Simulation summary

We ran DFT (r2SCAN) on N substituting for O (site 4 of 5) in BaSrTa2O7 (space group Immm) (1 in 28) and found that its cell spin magnetic moment is 1 μB and its maximum local spin moment is 0.650 μB.

We ran DD-RSH-CAM on neutral H_i in double perovskite Ba2MgUO6 (40-atom cell) and found that its calculated electronic gap between occupied and empty levels is 4.201 eV, its cell spin magnetic moment is 1 μB and its maximum local spin moment is 1.105 μB.

When neutral V_Ru (14-fold site) in intermetallic Ta4WRu3 (space group I4/mmm) (32-atom cell, from the pure elements) is calculated with r²SCAN-L (remark: doubtful: it includes the strain energy of another functional's geometry), the formation enthalpy is 1.77 eV.

When the (001) surface of CrIr3 (space group Pmmn) (9.3 Å film) is calculated with hybrid DFT (HSE06), the WF is 5.19 eV.